First-principles data

[r²SCAN+rVV10] CoGe (F-43m, cubic): near-Fermi-level density of states (DOS, window half-width ≈ 0.2 eV) = 0.566 states/eV per atom, mean magnitude of the group velocity on the Fermi surface = 5.368 10⁵ m/s
[WC] rutile-type IrO2, under uniaxial strain of -3% in the [110] direction: near-Fermi-level density of states (DOS, window half-width ≈ 0.2 eV) = 0.466 states/eV per atom
[PBEsol+D3(BJ)] AgCu2Sn (R3m): near-Fermi-level density of states (DOS, window half-width ≈ 0.2 eV) = 0.226 states/eV per atom
[r²SCAN] NbSSe (R3m, rhombohedral), (0001) biaxial strain, ε = -0.8%: near-Fermi-level density of states (DOS, window half-width ≈ 0.2 eV) = 0.835 states/eV per atom, mean magnitude of the group velocity on the Fermi surface = 2.441 10⁵ m/s
[rev-vdW-DF2] W2O5 (Cmmm, orthorhombic), +1% (001) biaxial strain, out-of-plane dimension fixed: near-Fermi-level density of states (DOS, window half-width ≈ 0.2 eV) = 0.273 states/eV per atom, E_strained − E_unstrained = 3.925 meV atom⁻¹, ⟨σ∥⟩ (tension positive) = 5.072 GPa
[DFT-LDA] Ag2MnGeTe4 (I-42m, tetragonal) (remark: not the ground state): near-Fermi-level density of states (DOS, window half-width ≈ 0.2 eV) = 0.451 states/eV per atom, spin polarization around the Fermi energy = 21.55 %, largest atomic spin magnetic moment = 3.743 μ_B
[GGA-PBE] Cu6InSn (P4/mmm): near-Fermi-level density of states (DOS, window half-width ≈ 0.2 eV) = 0.304 states/eV per atom
[AM05] Ni7Ru (Fm-3m, cubic) (remark: doubtful): near-Fermi-level density of states (DOS, window half-width ≈ 0.2 eV) = 1.813 states/eV per atom
[PW91] rhombohedral Bi, under uniaxial strain of -1.5% in the [1-100] direction (remark: doubtful): near-Fermi-level density of states (DOS, window half-width ≈ 0.2 eV) = 0.081 states/eV per atom
[r²SCAN] TiMo (C2/m, monoclinic): near-Fermi-level density of states (DOS, window half-width ≈ 0.2 eV) = 1.064 states/eV per atom, mean magnitude of the group velocity on the Fermi surface = 3.598 10⁵ m/s
[GGA-PBE] RbAu3NI (P3m1, trigonal) (remark: doubtful): near-Fermi-level density of states (DOS, window half-width ≈ 0.2 eV) = 0.036 states/eV per atom
[PBE+D3(BJ)] VSe2 (P-3m1) (remark: not the ground state): near-Fermi-level density of states (DOS, window half-width ≈ 0.2 eV) = 0.646 states/eV per atom, mean magnitude of the group velocity on the Fermi surface = 3.336 10⁵ m/s, spin polarization around the Fermi energy = 0.27 %, largest atomic spin magnetic moment = 0.485 μ_B